According to DFT-PBEsol, ordered Sc$_{0.2}$Al$_{0.8}$N in No. 44 has a Debye characteristic temperature from elastic data of 769.6 K.

According to DFT (r2SCAN), Cs1 Li1 Rb1 Sb1 in No. 11 has a Debye characteristic temperature from elastic data of 128.8 K.

At the DFT-PBEsol level, Al1 Mg1 Ni2 in No. 123 shows a Debye characteristic temperature from elastic data of 443.1 K.

According to vdW-DF3-opt2, Bi3 I1 O4 in No. 123 has a Debye characteristic temperature from elastic data of 246.8 K.

At the DFT (r2SCAN) level, Au3 Ca1 Ni2 in No. 191 (lattice fixed to that of BaAu$_{3}$Ni$_{2}$) shows a Debye characteristic temperature from elastic data of 217.4 K.

At the DFT (r2SCAN) level, Ag7 In1 in No. 47 (lattice fixed to that of Ag$_{7}$Al) shows a Debye characteristic temperature from elastic data of 226.7 K.

At the DFT-PBEsol level, Pt1 Rh6 Zn1 in No. 65 shows a Debye characteristic temperature from elastic data of 442.6 K.

According to DFT-PBEsol, Mo4N3 in C2/m has a Debye characteristic temperature from elastic data of 612.8 K.

At the PET-OMAD-S (machine-learned potential) level, Al2Ga6P2Sb5As in Cm shows a Debye characteristic temperature from elastic data of 279.1 K.

According to DFT (r2SCAN), Mn1 Rh1 Te1 in No. 216 has a Debye characteristic temperature from elastic data of 236.8 K.

According to hybrid DFT (HSE06), Au2 Ga2 Ni3 in No. 166 has a Debye characteristic temperature from elastic data of 216.9 K.

At the DFT-PBEsol level, Hf2 Ru1 V1 in No. 123 (lattice fixed to that of Hf$_{2}$TaRu) shows a Debye characteristic temperature from elastic data of 300.8 K.

According to DFT-PBEsol, ordered Sr$_{0.5}$Ca$_{0.5}$Se$_{2}$ in No. 12 has a Debye characteristic temperature from elastic data of 187.7 K.

According to DFT-PBEsol, Ag1 Bi1 Cs1 Rb1 in No. 11 has a Debye characteristic temperature from elastic data of 103.5 K.

At the hybrid DFT (HSE06) level, Hf2 O1 Sn1 in No. 9 shows a Debye characteristic temperature from elastic data of 274.4 K.

According to HISS, Au1 Pd2 Ta1 in No. 139 (lattice fixed to that of TaPd$_{2}$Cu) has a Debye characteristic temperature from elastic data of 349.7 K.

At the PET-OMAD-S+D3(BJ) (machine-learned potential) level, Al3 As2 B4 P5 in No. 44 shows a Debye characteristic temperature from elastic data of 605.7 K.

At the DFT-PBEsol level, O2 S2 Sn1 Sr2 in No. 12 shows a Debye characteristic temperature from elastic data of 314.1 K.

According to hybrid DFT (HSE06), Ir1 Rb1 S2 in No. 194 has a Debye characteristic temperature from elastic data of 304.4 K.

At the DFT-PBEsol level, As1 Hg1 P1 Sr2 in No. 36 shows a Debye characteristic temperature from elastic data of 239.2 K.

At the HISS+SOC level, Au1 Pb1 in No. 194 shows a Debye characteristic temperature from elastic data of 131.2 K.

According to DFT (r2SCAN), Nb8Pt in Fmmm has a Debye characteristic temperature from elastic data of 332.8 K.

At the DFT-PBEsol level, Ga2 O2 Ti5 Zr1 in No. 38 shows a Debye characteristic temperature from elastic data of 496.0 K.

According to DFT-PBEsol, Sn3HfO8 in C222 has a Debye characteristic temperature from elastic data of 374.1 K.